[r2SCAN] Ti6ZnTe2 in P-62m, (10-10) surface, t_film = 12.2 Å: electron work function = 3.63 eV
[r2SCAN] AcZn2PN4 in I-42m, neutral N vacancy (VN), supercell size: 32 atoms: total spin magnetic moment of the cell = 1 μB, maximum local spin moment = 0.052 μB
[vdW-DF-cx] SnW2MoS8 in Pmm2, As substituting for S (next to 1 Mo and 2 W), 1 in 16: DOS near EF (about ±0.4 eV) = 0.334 states/eV per atom
[GAM] CuGa3As2Se2 in P-4m2, Co substituting for Cu, 1 in 4: total spin magnetic moment of the cell = 2.073 μB, maximum local spin moment = 1.851 μB
[r2SCAN] LaCu2Sb2Se2O4 in Fmmm, Cd atom occupying a Cu lattice site (CdCu), 1 out of 6 (remark: doubtful: it includes the strain energy of another functional's geometry): substitution energy = -0.35 eV
[HSE06] LiAuP2 in Cc: calculated widest gap in the density of states around EF = 0.666 eV, calculated energy gap between occupied and unoccupied states = 0.666 eV
[r²SCAN+rVV10] ordered In0.4Al0.6As in Cm: average volume per atom = 24.7 Å³/atom
[HSE06] Li2NiCu9 in P-3m1: calculated energy gap = 0.00 eV
[r2SCAN] TaW5 in C2/m: length of lattice vector a = 10.09 Å, b-axis length = 3.186 Å, c lattice constant = 6.374 Å
[r²SCAN+rVV10] K2AuCoO4 in Amm2, (010) surface, t_film = 8.8 Å: maximum local spin moment = 1.621 μB
[PBEsol] ZrTaPtGe2 in Cm: average volume per atom = 16.9 Å³/atom
[HISS] ordered In0.5Ga0.5F3 in R-3: calculated widest gap in the density of states around EF = 8.317 eV, calculated energy gap between occupied and unoccupied states = 8.317 eV
[HSE06] SrScIn in P4/nmm, (100) surface, t_film = 9.8 Å (remark: doubtful: it includes the strain energy of another functional's geometry): E_surf = 0.91 J m⁻²
[SevenNet-l3i5+D3(BJ) (machine-learned potential)] Cs2In2As2O in C2/m: average volume per atom = 29.7 Å³/atom
[BEEF-vdW] VMn2Al5 in I4/mmm, (100) surface, t_film = 9.5 Å (remark: doubtful: it includes the strain energy of another functional's geometry): E_surf = 1.84 J m⁻²
[rVV10] PuNiC2 in Amm2, (010) surface, t_film = 6.8 Å: DOS near EF (about ±0.2 eV) = 1.540 states/eV per atom, spin polarisation near the Fermi level = 72.57 %, maximum local spin moment = 4.849 μB
[PBEsol+U] BaPbUCoO6 in F-43m: average volume per atom = 14.0 Å³/atom
[r2SCAN] VPd6Au2 in C2/m: DOS near EF (about ±0.4 eV) = 0.848 states/eV per atom, spin polarisation near the Fermi level = 30.04 %, maximum local spin moment = 1.734 μB
[HSE06] Na3Sr2CaSb2Bi in Amm2, (010) surface, 13.9 Å film (remark: doubtful: it includes the strain energy of another functional's geometry): E_surf = 0.63 J m⁻²
[r2SCAN] MnFe5Co6 in Immm: length of lattice vector a = 4.022 Å, b-axis length = 5.686 Å, c lattice constant = 12.06 Å
[rev-vdW-DF2] Hf2ZrTiS8 in Pm (remark: doubtful): CBM effective mass = 0.70 m_0
[MACE-MPA-0 (machine-learned potential)] CoNi2 in Immm, (001) surface, 3.7 Å film: E_surf = 2.33 J m⁻²
[HISS] Ti4FeNi in Cmmm, (100) surface, t_film = 8.4 Å: calculated energy gap = 0.00 eV
[LDA] ordered GaP0.5Sb0.5 in P3m1, (11-20) surface, t_film = 10.2 Å (remark: doubtful: it includes the strain energy of another functional's geometry): E_surf = 0.55 J m⁻²